DFT results

At the r2SCAN+rVV10 shifted to the HSE06 gap level, KNaAuP [P21/m] shows a refractive index at long wavelengths of 2.92, an electronic permittivity of 8.50, a refractive index at 589 nm of 2.94, a birefringence at long wavelengths of 1.084, a birefringence at 589 nm of 0.977 and an onset of direct absorption at 1 per μm of 1.51 eV.
At the r2SCAN+rVV10 shifted to the HSE06 gap level, cubic BeHg3Te4 [P-43m] shows a refractive index at long wavelengths of 3.23, an electronic permittivity of 10.4, a refractive index at 589 nm of 4.01, an onset of direct absorption at 1 per μm of 0.96 eV, a calculated onset above band gap of 0.03 eV and an onset of direct absorption at 10 per μm of 2.06 eV.